Computed values

Boltzmann equation in r²SCAN+U run on BaCoTeO6 (space group P312) finished: share of the lattice thermal conductivity that is tunnelling between modes at 300 K by the Boltzmann equation in r2SCAN+U = 3.00 %, ratio of the best direction's lattice thermal conductivity to the worst's at 300 K by the Boltzmann equation in r2SCAN+U = 1.93, mean width of the phonons, as a share of their frequency, at 300 K by the Boltzmann equation in r2SCAN+U = 1.40 %
DFT-PBEsol run on Mg2HfIr2Au (space group P4/mmm) finished: magnetic moment = 0.00 μB/atom
r²SCAN+rVV10 run on RbTlSe (space group R3m) finished: formation energy = -0.85 eV/atom
DFT-HSE06 run on Cs2ZnSnTe4 (space group Fddd) finished: calculated band gap = 1.71 eV
DFT-r2SCAN run on ScMgTiB6 (space group P6/mmm) finished: density = 3.59 g/cm³, energy above competing phases = 7 meV/atom, cohesive energy = 6.01 eV/atom, states at Fermi level = 0.20 per eV per atom
DD-r²SCANH with spin-orbit coupling run on MgIn2SnP4 (space group I-42m) finished: excess of the least direct gap over the band gap by DD-r2SCANH = 0.00 eV
r²SCAN's bands fitted to HSE06's (with spin-orbit coupling) run on Zn2TiGeN4 (space group I-4), temperature: 600, bands: hse06, doping: 21 finished: band gap of the bands used, in HSE06 with spin-orbit coupling, negative for an overlap = 3.99 eV
DFT-r2SCAN run on Al4GeO8 (space group P-4m2) finished: formation energy = -2.94 eV/atom
DFT-HSE06 run on CaZr2O2N2 (space group Cmc21) finished: calculated least direct gap = 2.89 eV
r²SCAN with independent particles and HSEsol's gap, at long wavelengths run on HgZnAs4 (space group Pc), gap: own, wavelength: 1064, thickness: 500 finished: long-wave refractive index by independent particles = 3.42, long-wave birefringence by independent particles = 0.102
an independent-particle absorption spectrum (r²SCAN, shifted to G0W0's gap) run on rutile-type ZrO2 (space group P42/mnm) finished: calculated height of the onset of absorption above the band gap = 0.71 eV, birefringence at 230 nm = 0.141, refractive index at 230 nm = 2.42 [experiment: ZrO2 (phase not stated): size of the birefringence 0.07, refractive index 2.1 (at 633 nm)]
r²SCAN+rVV10 run on YRhTe (space group F-43m), (210) facet finished: surface energy = 1.32 J/m2
DFT-r2SCAN run on Y2Zr3N6 (space group C2/m) finished: magnetic moment = 0.00 μB/atom
r²SCAN+rVV10 run on MgBe2Te3 (space group Cc) finished: lattice thermal conductivity in its best direction at 300 K by the Boltzmann equation in r2SCAN = 16.03 W/(m K)
DFT-r2SCAN run on Rb2HgGe (space group Cmcm), (100) facet finished: ionization potential = 1.53 eV
r²SCAN+rVV10 run on LiTaCoIn (space group F-43m) finished: density = 10.64 g/cm³, energy above competing phases = 200 meV/atom, cohesive energy = 4.48 eV/atom
a photodiode's simulation (drift-diffusion, with HSE06's gap and AMSET on r²SCAN's bands) run on Y3O3N (space group R-3m), wavelength: 266, thickness: 1000, diameter: 30, bias: 2, gap: HSE06, bands: semilocal finished: photodiode bandwidth = 11.71 GHz, quantum efficiency at 266 nm = 100 %, bandwidth-efficiency product = 11.71 GHz, saturation current density = 1686.2 A/cm²
DFT-r2SCAN run on Y2ThGe4Si8O4 (space group R-3m), (10-17) surface finished: surface energy = 1.22 J/m2
r²SCAN with the gap of HSE06, with independent particles run on Bi2Ti4O11 (space group C2/c) finished: highest principal long-wave refractive index = 2.37, energy of the single oscillator that stands for its dispersion = 7.0 eV
DFT-r2SCAN run on Re8CuAl5 (space group P4/nmm) finished: formation energy = -0.30 eV/atom
Boltzmann equation in r²SCAN+U run on AlWO4 (space group C2/m) finished: share of the lattice thermal conductivity that is tunnelling between modes at 300 K by the Boltzmann equation in r2SCAN+U = 1.47 %, ratio of the lattice thermal conductivity in r2SCAN+U at 300 K in the best direction to that in the worst = 2.4, lattice thermal conductivity in r2SCAN+U at 300 K in the worst direction = 18.73 W/(m K), mean width of the phonons, as a share of their frequency, in r2SCAN+U at 300 K = 0.9 %, mean lattice thermal conductivity at 300 K by the Boltzmann equation in r2SCAN+U = 32.29 W/(m K)
r²SCAN+U run on Ca2CuTeO6 (space group P-1) finished: calculated band gap = 2.14 eV
DFT-HSE06 run on X2-Sc2SiO5 (space group C2/c) finished: calculated least direct gap = 6.43 eV
Meep, on r²SCAN+rVV10 run on YAlB4 (space group Pbam) finished: contrast of the mask's dense lines = 96.3 %, mask's difference in best focus between two pitches = 5.6 nm